Simulation summary

amorphous In-Ga oxide (In:Ga = 1:5), O atom (bonded to 3 Ga; 2.86 Å from the defect) at an O vacancy holding two H (charge +2; as one H on metal and a hydroxyl; the missing O was bonded to 3 Ga; nearest metals Ga at 2.0 Å, Ga at 2.2 Å, Ga at 2.6 Å, Ga at 3.2 Å and Ga at 3.4 Å); r2SCAN (remark: not checked against measurements; a learned potential made the glass; without the cell's charged background, about 0.2 eV higher per unit of positive charge; with the core hole its sign may differ); initial-state O 1s binding-energy shift (relative to its element's mean in the defect-free film) 0.03 eV; initial-state O 1s binding-energy shift (relative to the same atom without the defect) 0.04 eV
SnO2 (P42/mnm) with a substitutional arsenic concentration of 1.7×10²¹ cm⁻³ (6.25% of the tin positions), periodic array of neutral dopants, at the undoped r2SCAN lattice, no spin-orbit coupling; r2SCAN (remark: not checked against measurements); Fermi level above the conduction band edge (undoped host with as many electrons in jellium) 1.587 eV
InGaZnO4 (amorphous, low density, 5.53 g/cm³), O atom (bonded to 1 In, 2 Ga and 1 Zn at 1.87 to 2.36 Å), defect-free, quenched sample 8; HSE06 on r2SCAN geometries (remark: such values missed their lab check; a learned potential made the glass); quadrupole coupling C_Q of ¹⁷O -1.29 MHz
Rh2Si (space group Pnma); r2SCAN (remark: not checked against measurements); Schottky defect formation energy per formula unit (defects far apart) 4.24 eV; antisite pair formation energy (defects far apart) 4.14 eV; Rh Frenkel pair formation energy (defects far apart) 5.54 eV; Si Frenkel pair formation energy (defects far apart) 5.41 eV
reaction BHBr2⁺(g) → BBr2(g) + H⁺(g); ωB97M-V//ωB97X-D3(BJ) (remark: not checked against measurements); dissociation energy at 0 K 7.41 eV
amorphous In-Ga-Zn oxide (In:Ga:Zn = 1:2:1), O atom (bonded to 1 In, 2 Ga and 1 Zn; 3.17 Å from the defect) at interstitial H (charge -1; as a hydroxyl; nearest metals Zn at 2.3 Å, Ga at 2.4 Å, Zn at 2.9 Å, In at 2.9 Å and Ga at 3.0 Å); HSE06 on r2SCAN geometries (remark: such values missed their lab check; a learned potential made the glass; metals trap two of the electrons, and in HSE06 such forms are almost never as stable as charge +1; includes a lasting rearrangement of the glass); quadrupole coupling C_Q of ¹⁷O -3.28 MHz
gas-phase reaction VCl3(NHtBu) → VCl3 + NHtBu; CCSD(T)//PBE0-D3(BJ) (remark: not checked against measurements; the program warned about an electronic state); bond dissociation enthalpy at 298 K 324.3 kJ/mol
amorphous HfO2 with 6.7 OH per nm², reaction O-H* + Hf(NEtMe)4 → O-Hf(NEtMe)3* + HNEtMe (Hf(NEtMe)4 = tetrakis(ethylmethylamido)hafnium) at a full inhibitor layer of acetylacetone (enol) (bound by Hacac + OH* → C5H7O2* + H2O; 3.3 per nm²), 1.19 nm² cell; HSE06-D3(BJ)//r2SCAN+rVV10 (remark: not checked against measurements; a surface atom is drawn up, over an unknown barrier; an unconfirmed saddle; one patch of a glass that a learned potential made); transition-state energy (relative to the separated reactants) 1.31 eV; shift of the transition-state energy by the inhibitor (inhibited less uninhibited surface, each at its best site) 3.50 eV
CoSi2(111) (bare, Si-Co-Si termination), Cl atom (in BCl2; bonded to B, and to Si of the surface) of reacted BCl3 (split into BCl2 (on Co and Si) and Cl (on Co and Si)), coverage 0.91 per nm²; r2SCAN+rVV10 (remark: other products may be lower); bond length Cl-B 1.90 Å; bond length Cl-Si (to the surface) 2.43 Å; height above the adsorbate-free surface's top heavy atom 2.3 Å
AlClI2 adsorbed on Al/Sc-terminated Al3Sc(111); rev-vdW-DF2; shortest bond from adsorbate Al to surface Al 2.71 Å; shortest bond from adsorbate Al to surface Sc 3.04 Å; shortest bond from adsorbate Cl to surface Sc 2.83 Å; shortest bond from adsorbate I to surface Sc 3.15 Å; Al-Cl bond length within the adsorbate 2.21 Å; Al-I bond length within the adsorbate 2.71 Å
electron-impact ion-pair formation from gas-phase InH(OH2) giving In(OH2)⁺ and H⁻; r2SCAN-D4//ωB97X-D3(BJ) (remark: not checked against measurements); thermochemical threshold energy at 0 K 7.04 eV
O-covered Pt(111) at a coverage of 3.7 O atoms/nm², starting from the clean surface, reaction O(g) → O(surface), 0.80 nm² cell; r2SCAN+rVV10 (remark: this method missed its lab check; r2SCAN+rVV10's magnetism here may be an artefact); mean reaction energy (from zero up to this coverage) -4.18 eV
single Cl atom inserted into amorphous TaN, in one cell, at the highest saddle of the easiest endless path, with nearby atoms Ta 2.36, Ta 2.38, N 2.44, Ta 2.44, N 2.50, N 2.57, N 2.64, N 2.68, Ta 2.69 Å away; r2SCAN (remark: a learned potential made the glass; no mode is imaginary here, as the unstable one also moves the host); vibrational frequency of Cl in the fixed host (lowest of three modes) 302 cm⁻¹; vibrational frequency of Cl in the fixed host (middle of three modes) 386 cm⁻¹; vibrational frequency of Cl in the fixed host (highest of three modes) 423 cm⁻¹
α-Al2O3 (space group R-3c), Ge on Al's site, in its lowest form at each charge; HSE06 (remark: not checked against measurements); change in formation energy at a hydrostatic volume change of -1.5% (charge +1, Fermi level at the valence band top) 42 meV; change in formation energy at a hydrostatic volume change of +1.5% (charge +1, Fermi level at the valence band top) -39 meV; change in formation energy at -2% biaxial strain in the (001) plane (charge +1, Fermi level at the valence band top) 150 meV; change in formation energy at +2% biaxial strain in the (001) plane (charge +1, Fermi level at the valence band top) 75 meV; change in formation energy at -1% strain under uniaxial stress along [100] (charge +1, Fermi level at the valence band top) 27 meV; change in formation energy at +1% strain under uniaxial stress along [100] (charge +1, Fermi level at the valence band top) 14 meV
clean (110) surface of tungsten, (diisopropylamino)silane adsorbed on a full inhibitor layer of (dimethylamino)trimethylsilane (bound by SiMe3(NMe2) → SiC5H14N* + ½ H2; 2.0 per nm²), 1.48 nm² cell, gas at 10 Pa; transition-state theory on optB88-vdW//r2SCAN+rVV10 (remark: not checked against measurements; the inhibitors move aside, over an unknown barrier; with estimated vibrations); log10 of the equilibrium fractional coverage by the intact molecule, ignoring reactions (250 °C) -4.9
gaseous FeO(OH), name: hydroxooxoiron; B2GP-PLYP-D3(BJ)//ωB97X-D3(BJ) (remark: not checked against measurements; the double hybrid and the other functionals disagree; a ground state's spin is unsure; spin-contaminated; an electronic state is unsure); adiabatic ionization energy 10.58 eV
RuOF4 + HCl → Ru(OH)ClF4 (addition, gas phase); transition-state theory with Eckart tunneling on PBE0-D3(BJ)//ωB97X-D3(BJ) (remark: not checked against measurements; spin-contaminated; needs a change of spin, so may be far slower; may be far slower at low pressure); log10 of the rate constant in cm³ molecule⁻¹ s⁻¹ (100 °C, triplet path, high-pressure limit) -26.0; log10 of the rate constant in cm³ molecule⁻¹ s⁻¹ (200 °C, triplet path, high-pressure limit) -23.1; log10 of the rate constant in cm³ molecule⁻¹ s⁻¹ (300 °C, triplet path, high-pressure limit) -21.1; log10 of the rate constant in cm³ molecule⁻¹ s⁻¹ (400 °C, triplet path, high-pressure limit) -19.7
α-cristobalite SiO2(101) with 4.9 Si-CH3 per nm², etch step (*O)3Si(CH3) + HCl(g) → (*O)3SiCl + CH4(g) (HCl replacing CH3), 1.63 nm² cell; transition-state theory on HSE06-D3(BJ)//r2SCAN+rVV10 with a ωB97M-V cluster correction (remark: r2SCAN+rVV10 missed its lab check on barriers); log10 of the rate of crossing the barrier in s⁻¹ (from the gas at 1 Torr, per free site, 25 °C) -28.9; log10 of the rate of crossing the barrier in s⁻¹ (from the gas at 1 Torr, per free site, 250 °C) -15.3; log10 of the rate of crossing the barrier in s⁻¹ (from the gas at 1 Torr, per free site, 600 °C) -8.0; log10 of the rate constant of crossing the barrier in s⁻¹ (from the adsorbed state, 25 °C) -23.8; log10 of the rate constant of crossing the barrier in s⁻¹ (from the adsorbed state, 250 °C) -8.4; log10 of the rate constant of crossing the barrier in s⁻¹ (from the adsorbed state, 600 °C) -0.2
gas-phase electron-impact dissociative ionization e + VCl3(NCO) → VCl2(NCO)⁺ + Cl + 2e; PBE0-D3(BJ)//ωB97X-D3(BJ) (remark: not checked against measurements); thermochemical threshold energy at 0 K 12.07 eV
[Fe(CN)(H2O)5]+ (solvent: water), octahedral, quintet, ligand bound by 1 C; ligand, in any protonation state: cyanide; ωB97M-V/SMD//B3LYP-D4 with no outer waters; Wiberg bond order from Fe to the ligand's C 0.36; lowest Wiberg bond order from Fe to water 0.13; highest Wiberg bond order from Fe to water 0.15
wurtzite-structure AlN containing 4.17 at.% calcium and 2.08 at.% vanadium relative to total cations, stress-free, one quasi-random Al45Ca2VN48 cell; r2SCAN+rVV10; effective coordination number of N 3.9; mean bond length of N 1.893 Å
single Mo atom on freestanding pristine monolayer ZrS2 in the 1T phase; r2SCAN+rVV10 (remark: not checked against measurements); barrier to pass through the sheet from where it lands 2.63 eV
Ge in the Σ5 (001) twist grain boundary of BCC Mo, one solute atom per 0.99 nm²; PBEsol (remark: only its sign in r2SCAN was checked against measurements); Rice-Wang change in the work of separation per solute atom (negative if embrittling) (solute at its most stable site on either fracture surface) -1.56 eV
first transition state in the aqueous cleavage of the Ge-Ge bond of Ge(OGeH3)3-GeH3 (a cluster model of germanium under its native oxide) by water, 3 further explicit waters, in pure water, associative path; at this point: Ge-O forms and 2 H transfers; ωB97M-V/SMD//B3LYP-D4; Ge-Ge Wiberg bond order (bond to the leaving group) 0.89; intrinsic atomic orbital charge on the central Ge 1.31 e; intrinsic atomic orbital charge on the leaving Ge 0.23 e; Ge-O Wiberg bond order (forming bond) 0.44